Calculated properties

Pt4Ni3PdAu4Ga4 (space group I4mm); r²SCAN; E_f -0.31 eV/atom
ZrTa2CrC4 (space group R3m); GGA-PBEsol; E_f -0.52 eV/atom
Ru4CoPtAl6 (space group P4/mmm); AM05 (remark: doubtful: it includes the strain energy of another functional's geometry); E_f -0.70 eV/atom
Cu2ZnGeS4 (space group Ama2); r²SCAN; E_f -0.57 eV/atom
Pt5Cu (space group P-62m); DFT-LDA (remark: doubtful: it includes the strain energy of another functional's geometry); E_f 0.04 eV/atom
In4GaAsSb4 (space group Imm2); N12; E_f -0.07 eV/atom
TiTaRh5Pt (space group Pmm2); MS-B86bl; E_f -0.74 eV/atom
Ga4Al3NSb6 (space group R3m); GGA-PBEsol; E_f 0.01 eV/atom